Calculations on ordered Sr0.5Ca0.5Ge (Pmc21) with r2SCAN yield a nearest-neighbour Ge–Ge distance of 2.59 Å, a Ca–Ge nearest-neighbor distance of 3.17 Å and a Sr–Ge nearest-neighbor distance of 3.18 Å.
Calculations on NiBaSi2 (Pmmn) with r2SCAN yield an absorptive part ε_2 of the interband dielectric function averaged from 800 to 2500 nm of 13.